Simulation summary

## gaseous AsH2Me, name: methylarsine
binary-encounter-Bethe (BEB) theory on G0W0 levels//ωB97X-D3(BJ) results
remark: not checked against measurements
electron-impact ionization rate coefficient (Maxwellian electrons, kT = 2 eV): 2.7e-16 m³/s
electron-impact ionization rate coefficient (Maxwellian electrons, kT = 3 eV): 2.1e-15 m³/s
electron-impact ionization rate coefficient (Maxwellian electrons, kT = 5 eV): 1.3e-14 m³/s
electron-impact ionization rate coefficient (Maxwellian electrons, kT = 10 eV): 6.5e-14 m³/s

## gaseous SnH2(OMe2), name: (dimethyl ether)dihydridotin
binary-encounter-Bethe (BEB) theory on G0W0 levels//ωB97X-D3(BJ) results
remark: not checked against measurements
electron-impact ionization rate coefficient (Maxwellian electrons, kT = 2 eV): 1e-15 m³/s
electron-impact ionization rate coefficient (Maxwellian electrons, kT = 3 eV): 5.8e-15 m³/s
electron-impact ionization rate coefficient (Maxwellian electrons, kT = 5 eV): 2.8e-14 m³/s
electron-impact ionization rate coefficient (Maxwellian electrons, kT = 10 eV): 1.2e-13 m³/s

## gaseous Hf(NMe2)3, name: tris(dimethylamido)hafnium
binary-encounter-Bethe (BEB) theory on G0W0 levels//ωB97X-D3(BJ) results
remark: not checked against measurements
electron-impact ionization rate coefficient (Maxwellian electrons, kT = 2 eV): 3e-15 m³/s
electron-impact ionization rate coefficient (Maxwellian electrons, kT = 3 eV): 1.4e-14 m³/s
electron-impact ionization rate coefficient (Maxwellian electrons, kT = 5 eV): 6.1e-14 m³/s
electron-impact ionization rate coefficient (Maxwellian electrons, kT = 10 eV): 2.6e-13 m³/s

## gaseous ScEt3, name: triethylscandium
binary-encounter-Bethe (BEB) theory on Hartree-Fock orbitals with an ωB97M-V threshold results
remark: not checked against measurements
electron-impact ionization rate coefficient (Maxwellian electrons, kT = 2 eV): 1.1e-15 m³/s
electron-impact ionization rate coefficient (Maxwellian electrons, kT = 3 eV): 6.8e-15 m³/s
electron-impact ionization rate coefficient (Maxwellian electrons, kT = 5 eV): 3.6e-14 m³/s
electron-impact ionization rate coefficient (Maxwellian electrons, kT = 10 eV): 1.6e-13 m³/s

## gaseous SeH(OiPr), name: hydrido(isopropoxo)selenium
binary-encounter-Bethe (BEB) theory on G0W0 levels//ωB97X-D3(BJ) results
remark: not checked against measurements
electron-impact ionization rate coefficient (Maxwellian electrons, kT = 2 eV): 4.3e-16 m³/s
electron-impact ionization rate coefficient (Maxwellian electrons, kT = 3 eV): 3.3e-15 m³/s
electron-impact ionization rate coefficient (Maxwellian electrons, kT = 5 eV): 2.1e-14 m³/s
electron-impact ionization rate coefficient (Maxwellian electrons, kT = 10 eV): 1.1e-13 m³/s

## gaseous OsS, name: osmium monosulfide
binary-encounter-Bethe (BEB) theory on G0W0 levels//ωB97X-D3(BJ) results
remark: not checked against measurements
electron-impact ionization rate coefficient (Maxwellian electrons, kT = 2 eV): 7.8e-16 m³/s
electron-impact ionization rate coefficient (Maxwellian electrons, kT = 3 eV): 4.9e-15 m³/s
electron-impact ionization rate coefficient (Maxwellian electrons, kT = 5 eV): 2.4e-14 m³/s
electron-impact ionization rate coefficient (Maxwellian electrons, kT = 10 eV): 1e-13 m³/s

## gaseous GeH2Cl2, name: dichlorogermane
binary-encounter-Bethe (BEB) theory on G0W0 levels//ωB97X-D3(BJ) results
remark: not checked against measurements
electron-impact ionization rate coefficient (Maxwellian electrons, kT = 2 eV): 1.8e-16 m³/s
electron-impact ionization rate coefficient (Maxwellian electrons, kT = 3 eV): 1.9e-15 m³/s
electron-impact ionization rate coefficient (Maxwellian electrons, kT = 5 eV): 1.4e-14 m³/s
electron-impact ionization rate coefficient (Maxwellian electrons, kT = 10 eV): 7.7e-14 m³/s

## gaseous InCl2, name: indium dichloride
binary-encounter-Bethe (BEB) theory on G0W0 levels//ωB97X-D3(BJ) results
remark: not checked against measurements
electron-impact ionization rate coefficient (Maxwellian electrons, kT = 2 eV): 3.2e-16 m³/s
electron-impact ionization rate coefficient (Maxwellian electrons, kT = 3 eV): 2.7e-15 m³/s
electron-impact ionization rate coefficient (Maxwellian electrons, kT = 5 eV): 1.7e-14 m³/s
electron-impact ionization rate coefficient (Maxwellian electrons, kT = 10 eV): 8.4e-14 m³/s

## gaseous InMePh, name: methyl(phenyl)indium
binary-encounter-Bethe (BEB) theory on G0W0 levels//ωB97X-D3(BJ) results
remark: not checked against measurements
electron-impact ionization rate coefficient (Maxwellian electrons, kT = 2 eV): 1.3e-15 m³/s
electron-impact ionization rate coefficient (Maxwellian electrons, kT = 3 eV): 7.6e-15 m³/s
electron-impact ionization rate coefficient (Maxwellian electrons, kT = 5 eV): 3.9e-14 m³/s
electron-impact ionization rate coefficient (Maxwellian electrons, kT = 10 eV): 1.8e-13 m³/s

## gaseous PCl2(SMe), name: dichloro(methanethiolato)phosphine
binary-encounter-Bethe (BEB) theory on G0W0 levels//ωB97X-D3(BJ) results
remark: not checked against measurements
electron-impact ionization rate coefficient (Maxwellian electrons, kT = 2 eV): 4.7e-16 m³/s
electron-impact ionization rate coefficient (Maxwellian electrons, kT = 3 eV): 3.9e-15 m³/s
electron-impact ionization rate coefficient (Maxwellian electrons, kT = 5 eV): 2.5e-14 m³/s
electron-impact ionization rate coefficient (Maxwellian electrons, kT = 10 eV): 1.3e-13 m³/s

## gaseous RuH4, name: ruthenium tetrahydride
binary-encounter-Bethe (BEB) theory on G0W0 levels//ωB97X-D3(BJ) results
remark: not checked against measurements
electron-impact ionization rate coefficient (Maxwellian electrons, kT = 2 eV): 4.7e-16 m³/s
electron-impact ionization rate coefficient (Maxwellian electrons, kT = 3 eV): 3.2e-15 m³/s
electron-impact ionization rate coefficient (Maxwellian electrons, kT = 5 eV): 1.8e-14 m³/s
electron-impact ionization rate coefficient (Maxwellian electrons, kT = 10 eV): 7.7e-14 m³/s

## gaseous InCl2(dmp), name: dichloro(3-dimethylaminopropyl)indium
binary-encounter-Bethe (BEB) theory on G0W0 levels//ωB97X-D3(BJ) results
remark: not checked against measurements
electron-impact ionization rate coefficient (Maxwellian electrons, kT = 2 eV): 6.5e-16 m³/s
electron-impact ionization rate coefficient (Maxwellian electrons, kT = 3 eV): 5.5e-15 m³/s
electron-impact ionization rate coefficient (Maxwellian electrons, kT = 5 eV): 3.7e-14 m³/s
electron-impact ionization rate coefficient (Maxwellian electrons, kT = 10 eV): 1.9e-13 m³/s

## gaseous InH2(NHtBu), name: (tert-butylamido)dihydridoindium
binary-encounter-Bethe (BEB) theory on G0W0 levels//ωB97X-D3(BJ) results
remark: not checked against measurements
electron-impact ionization rate coefficient (Maxwellian electrons, kT = 2 eV): 5.7e-16 m³/s
electron-impact ionization rate coefficient (Maxwellian electrons, kT = 3 eV): 4.3e-15 m³/s
electron-impact ionization rate coefficient (Maxwellian electrons, kT = 5 eV): 2.7e-14 m³/s
electron-impact ionization rate coefficient (Maxwellian electrons, kT = 10 eV): 1.4e-13 m³/s

## gaseous Mo(EtCp)(NO), name: (ethylcyclopentadienyl)(nitrosyl)molybdenum
binary-encounter-Bethe (BEB) theory on G0W0 levels//ωB97X-D3(BJ) results
remark: not checked against measurements; a ground state's spin is unsure
electron-impact ionization rate coefficient (Maxwellian electrons, kT = 2 eV): 2e-15 m³/s
electron-impact ionization rate coefficient (Maxwellian electrons, kT = 3 eV): 1e-14 m³/s
electron-impact ionization rate coefficient (Maxwellian electrons, kT = 5 eV): 5.1e-14 m³/s
electron-impact ionization rate coefficient (Maxwellian electrons, kT = 10 eV): 2.2e-13 m³/s

## gaseous pyridazine
binary-encounter-Bethe (BEB) theory on G0W0 levels//ωB97X-D3(BJ) results
remark: not checked against measurements
electron-impact ionization rate coefficient (Maxwellian electrons, kT = 2 eV): 2.9e-16 m³/s
electron-impact ionization rate coefficient (Maxwellian electrons, kT = 3 eV): 2.3e-15 m³/s
electron-impact ionization rate coefficient (Maxwellian electrons, kT = 5 eV): 1.5e-14 m³/s
electron-impact ionization rate coefficient (Maxwellian electrons, kT = 10 eV): 8.1e-14 m³/s

## gaseous C6HF5, name: pentafluorobenzene
binary-encounter-Bethe (BEB) theory on G0W0 levels//ωB97X-D3(BJ) results
remark: not checked against measurements
electron-impact ionization rate coefficient (Maxwellian electrons, kT = 2 eV): 2e-16 m³/s
electron-impact ionization rate coefficient (Maxwellian electrons, kT = 3 eV): 1.7e-15 m³/s
electron-impact ionization rate coefficient (Maxwellian electrons, kT = 5 eV): 1.3e-14 m³/s
electron-impact ionization rate coefficient (Maxwellian electrons, kT = 10 eV): 7.8e-14 m³/s

## gaseous GeMe2, name: dimethylgermanium
binary-encounter-Bethe (BEB) theory on G0W0 levels//ωB97X-D3(BJ) results
remark: not checked against measurements; a structure keeps a stray imaginary mode
electron-impact ionization rate coefficient (Maxwellian electrons, kT = 2 eV): 5.9e-16 m³/s
electron-impact ionization rate coefficient (Maxwellian electrons, kT = 3 eV): 3.7e-15 m³/s
electron-impact ionization rate coefficient (Maxwellian electrons, kT = 5 eV): 2e-14 m³/s
electron-impact ionization rate coefficient (Maxwellian electrons, kT = 10 eV): 8.8e-14 m³/s

## gaseous Ti(NHtBu)(OMe)3, name: (tert-butylamido)trimethoxotitanium
binary-encounter-Bethe (BEB) theory on G0W0 levels//ωB97X-D3(BJ) results
remark: not checked against measurements
electron-impact ionization rate coefficient (Maxwellian electrons, kT = 2 eV): 7.8e-16 m³/s
electron-impact ionization rate coefficient (Maxwellian electrons, kT = 3 eV): 6.3e-15 m³/s
electron-impact ionization rate coefficient (Maxwellian electrons, kT = 5 eV): 4.2e-14 m³/s
electron-impact ionization rate coefficient (Maxwellian electrons, kT = 10 eV): 2.2e-13 m³/s

## gaseous Al(O2CH)3, name: tris(formato)aluminium
binary-encounter-Bethe (BEB) theory on G0W0 levels//ωB97X-D3(BJ) results
remark: not checked against measurements
electron-impact ionization rate coefficient (Maxwellian electrons, kT = 2 eV): 1.4e-16 m³/s
electron-impact ionization rate coefficient (Maxwellian electrons, kT = 3 eV): 1.6e-15 m³/s
electron-impact ionization rate coefficient (Maxwellian electrons, kT = 5 eV): 1.4e-14 m³/s
electron-impact ionization rate coefficient (Maxwellian electrons, kT = 10 eV): 8.9e-14 m³/s

## gaseous TaH2Cl3, name: trichlorodihydridotantalum
binary-encounter-Bethe (BEB) theory on G0W0 levels//ωB97X-D3(BJ) results
remark: not checked against measurements
electron-impact ionization rate coefficient (Maxwellian electrons, kT = 2 eV): 2.6e-16 m³/s
electron-impact ionization rate coefficient (Maxwellian electrons, kT = 3 eV): 2.7e-15 m³/s
electron-impact ionization rate coefficient (Maxwellian electrons, kT = 5 eV): 2e-14 m³/s
electron-impact ionization rate coefficient (Maxwellian electrons, kT = 10 eV): 1.1e-13 m³/s

## gaseous SiCp, name: (cyclopentadienyl)silicon
binary-encounter-Bethe (BEB) theory on G0W0 levels//ωB97X-D3(BJ) results
remark: not checked against measurements
electron-impact ionization rate coefficient (Maxwellian electrons, kT = 2 eV): 1.8e-15 m³/s
electron-impact ionization rate coefficient (Maxwellian electrons, kT = 3 eV): 8.3e-15 m³/s
electron-impact ionization rate coefficient (Maxwellian electrons, kT = 5 eV): 3.6e-14 m³/s
electron-impact ionization rate coefficient (Maxwellian electrons, kT = 10 eV): 1.4e-13 m³/s

## gaseous GeMe3(NMe2), name: (dimethylamino)trimethylgermane
binary-encounter-Bethe (BEB) theory on G0W0 levels//ωB97X-D3(BJ) results
remark: not checked against measurements
electron-impact ionization rate coefficient (Maxwellian electrons, kT = 2 eV): 6.4e-16 m³/s
electron-impact ionization rate coefficient (Maxwellian electrons, kT = 3 eV): 4.8e-15 m³/s
electron-impact ionization rate coefficient (Maxwellian electrons, kT = 5 eV): 3e-14 m³/s
electron-impact ionization rate coefficient (Maxwellian electrons, kT = 10 eV): 1.6e-13 m³/s

## gaseous InCp, name: (cyclopentadienyl)indium
binary-encounter-Bethe (BEB) theory on G0W0 levels//ωB97X-D3(BJ) results
remark: not checked against measurements
electron-impact ionization rate coefficient (Maxwellian electrons, kT = 2 eV): 1e-15 m³/s
electron-impact ionization rate coefficient (Maxwellian electrons, kT = 3 eV): 6.1e-15 m³/s
electron-impact ionization rate coefficient (Maxwellian electrons, kT = 5 eV): 3.1e-14 m³/s
electron-impact ionization rate coefficient (Maxwellian electrons, kT = 10 eV): 1.3e-13 m³/s

## gaseous SbMe2(NEt2), name: (diethylamido)dimethylantimony
binary-encounter-Bethe (BEB) theory on Hartree-Fock orbitals with an ωB97M-V threshold results
remark: not checked against measurements
electron-impact ionization rate coefficient (Maxwellian electrons, kT = 2 eV): 1e-15 m³/s
electron-impact ionization rate coefficient (Maxwellian electrons, kT = 3 eV): 6.3e-15 m³/s
electron-impact ionization rate coefficient (Maxwellian electrons, kT = 5 eV): 3.5e-14 m³/s
electron-impact ionization rate coefficient (Maxwellian electrons, kT = 10 eV): 1.7e-13 m³/s

## gaseous Mg(OH)(Me-amd), name: (N,N'-dimethylacetamidinato)(hydroxo)magnesium
binary-encounter-Bethe (BEB) theory on Hartree-Fock orbitals with an ωB97M-V threshold results
remark: not checked against measurements
electron-impact ionization rate coefficient (Maxwellian electrons, kT = 2 eV): 5.9e-16 m³/s
electron-impact ionization rate coefficient (Maxwellian electrons, kT = 3 eV): 3.9e-15 m³/s
electron-impact ionization rate coefficient (Maxwellian electrons, kT = 5 eV): 2.3e-14 m³/s
electron-impact ionization rate coefficient (Maxwellian electrons, kT = 10 eV): 1.2e-13 m³/s

## gaseous Te(OMe)2, name: dimethoxotellurium
binary-encounter-Bethe (BEB) theory on G0W0 levels//ωB97X-D3(BJ) results
remark: not checked against measurements
electron-impact ionization rate coefficient (Maxwellian electrons, kT = 2 eV): 6.9e-16 m³/s
electron-impact ionization rate coefficient (Maxwellian electrons, kT = 3 eV): 4.3e-15 m³/s
electron-impact ionization rate coefficient (Maxwellian electrons, kT = 5 eV): 2.3e-14 m³/s
electron-impact ionization rate coefficient (Maxwellian electrons, kT = 10 eV): 1.1e-13 m³/s

## gaseous SnBr, name: tin monobromide
binary-encounter-Bethe (BEB) theory on G0W0 levels//ωB97X-D3(BJ) results
remark: not checked against measurements
electron-impact ionization rate coefficient (Maxwellian electrons, kT = 2 eV): 1.1e-15 m³/s
electron-impact ionization rate coefficient (Maxwellian electrons, kT = 3 eV): 5.7e-15 m³/s
electron-impact ionization rate coefficient (Maxwellian electrons, kT = 5 eV): 2.6e-14 m³/s
electron-impact ionization rate coefficient (Maxwellian electrons, kT = 10 eV): 9.7e-14 m³/s

## gaseous AlMe2(OCH2CF3), name: dimethyl(2,2,2-trifluoroethoxo)aluminium
binary-encounter-Bethe (BEB) theory on G0W0 levels//ωB97X-D3(BJ) results
remark: not checked against measurements
electron-impact ionization rate coefficient (Maxwellian electrons, kT = 2 eV): 2.3e-16 m³/s
electron-impact ionization rate coefficient (Maxwellian electrons, kT = 3 eV): 2.3e-15 m³/s
electron-impact ionization rate coefficient (Maxwellian electrons, kT = 5 eV): 1.8e-14 m³/s
electron-impact ionization rate coefficient (Maxwellian electrons, kT = 10 eV): 1.1e-13 m³/s

## gaseous CuCl(CNMe), name: chloro(methyl isocyanide)copper
binary-encounter-Bethe (BEB) theory on G0W0 levels//ωB97X-D3(BJ) results
remark: not checked against measurements
electron-impact ionization rate coefficient (Maxwellian electrons, kT = 2 eV): 4.1e-16 m³/s
electron-impact ionization rate coefficient (Maxwellian electrons, kT = 3 eV): 2.9e-15 m³/s
electron-impact ionization rate coefficient (Maxwellian electrons, kT = 5 eV): 1.7e-14 m³/s
electron-impact ionization rate coefficient (Maxwellian electrons, kT = 10 eV): 8.5e-14 m³/s

## gaseous ZnMe(nBu), name: butyl(methyl)zinc
binary-encounter-Bethe (BEB) theory on G0W0 levels//ωB97X-D3(BJ) results
remark: not checked against measurements
electron-impact ionization rate coefficient (Maxwellian electrons, kT = 2 eV): 4.4e-16 m³/s
electron-impact ionization rate coefficient (Maxwellian electrons, kT = 3 eV): 3.6e-15 m³/s
electron-impact ionization rate coefficient (Maxwellian electrons, kT = 5 eV): 2.4e-14 m³/s
electron-impact ionization rate coefficient (Maxwellian electrons, kT = 10 eV): 1.2e-13 m³/s

## gaseous BMe2(hfac), name: (hexafluoroacetylacetonato)dimethylborane
binary-encounter-Bethe (BEB) theory on Hartree-Fock orbitals with an ωB97M-V threshold results
remark: not checked against measurements
electron-impact ionization rate coefficient (Maxwellian electrons, kT = 2 eV): 1.8e-16 m³/s
electron-impact ionization rate coefficient (Maxwellian electrons, kT = 3 eV): 1.8e-15 m³/s
electron-impact ionization rate coefficient (Maxwellian electrons, kT = 5 eV): 1.5e-14 m³/s
electron-impact ionization rate coefficient (Maxwellian electrons, kT = 10 eV): 1e-13 m³/s

## gaseous SnF4(C2H4), name: (ethylene)tetrafluorotin
binary-encounter-Bethe (BEB) theory on G0W0 levels//ωB97X-D3(BJ) results
remark: not checked against measurements
electron-impact ionization rate coefficient (Maxwellian electrons, kT = 2 eV): 5.9e-17 m³/s
electron-impact ionization rate coefficient (Maxwellian electrons, kT = 3 eV): 8.3e-16 m³/s
electron-impact ionization rate coefficient (Maxwellian electrons, kT = 5 eV): 8.4e-15 m³/s
electron-impact ionization rate coefficient (Maxwellian electrons, kT = 10 eV): 6.1e-14 m³/s